Calculated properties

- Ca₆AgGa₅ [Cmmm], neutral Ca vacancy (V_Ca) (next to 2 Ag and 6 Ga), 36-atom host supercell, chemical potentials taken from the elemental phases: PBEsol (remark: doubtful) formation energy 1.89 eV
- SnS [P2₁/m], neutral interstitial O (Oᵢ), 32-atom supercell, Sn-rich conditions: r2SCAN+rVV10 formation energy -0.71 eV
- NbW3S7Se [Cm], neutral S interstitial, 24-atom cell, from the pure elements: r2SCAN+D3(BJ)-ATM (remark: doubtful: the cells may differ in a second way, such as a distortion that only some of them made, so their differences needn't come from the stated change) formation energy 2.37 eV
- Ti3GaN2 [P63/mmc], neutral B interstitial, 48-atom cell, from the pure elements: PBEsol formation energy 1.39 eV
- InGa₆As₃Sb₄ [Imm2], neutral Sb vacancy (V_Sb) (site 4 of 4), 28-atom host supercell, chemical potentials taken from the elemental phases: PET-MAD-S 1.6 (machine-learned potential) formation energy 3.14 eV
- ordered PtS₁.₅Se₀.₅ [P3m1], neutral Se-on-S antisite defect (Se_S) (site 3 of 6), 36-atom host supercell, chemical potentials taken from the elemental phases: r2SCAN+D3(BJ) formation energy 0.12 eV
- TiNbV4 [F-43m], neutral V-on-Ti antisite, 24-atom cell, from the pure elements: PET-OMAD-S (machine-learned potential) formation energy 0.35 eV
- Na₃WO₃F₃ [R3], neutral Na vacancy (V_Na) (site 2 of 3), 30-atom host supercell, chemical potentials taken from the elemental phases: r²SCAN formation energy 6.05 eV